DFT results

formula; space group; method; remark; energy of formation [eV per atom]
Cu2 In1 Rh3; P4/mmm; r2SCAN+D3(BJ); -; -0.1
Ce2 N2 S1; P3̄m1; r²SCAN; -; -2.0
Ge2 Si4 Ta1 Ti2; C222; GGA-PBEsol; -; -0.6
B8 Cd1 Ta3; P6/mmm; r2SCAN-L; doubtful: it includes the strain energy of another functional's geometry; -0.4
Ge3Si2; Imm2; r²SCAN; -; 0.0
Cs2 Na1 Nb1 Se4; I4̄2m; HSE; -; -1.2
ordered Sr₀.₅Ca₁.₅Li; P4mm; HSE; -; 0.0
Pt7 Te1; Fm3̄m; LDA; doubtful: it includes the strain energy of another functional's geometry; 0.1
Sr6Te2S3Se; C2; HSE; -; -2.1
In4 S1 Se2 Te1; Pm; rVV10; -; -0.5
PbCdSe2; Pmc21; PET-OMAD-S (machine-learned potential); -; -0.4
ordered Hf₀.₅Zr₀.₅Au; P4mm; LAK; -; -0.5
Cs1 In1 Se1; C2/m; r2SCAN+D4; doubtful: it includes the strain energy of another functional's geometry; -0.9
Ag4 Sc1 Zr3; I4mm; OFR2; -; -0.2
Ge1 O6 S1 Sr1; P312; HSE; doubtful: it includes the strain energy of another functional's geometry; -1.7
Ag2 Au1 Lu3 Pd6; C2/m; GGA-PBEsol; -; -0.8
Au1 Cu4 Sb1; F4̄3m; GGA-PBEsol; -; 0.0
LuSc3N4; P-43m; r²SCAN; -; -1.8
Ca1 Pt1 Si1 Sn2; I4mm; r²SCAN; -; -0.6
Au3 P2; P4̄m2; BEEF-vdW; -; 0.3
Ba1 Si1 Zn3; I4mm; PET-MAD-S 1.6 (machine-learned potential); -; -0.3
Ta1 W3; Immm; HSE; doubtful: it includes the strain energy of another functional's geometry; -0.1
Ca3Sn2PbTe6; C2/m; LDA; -; -1.0
MgPdGa; P-6m2; BEEF-vdW; -; -0.5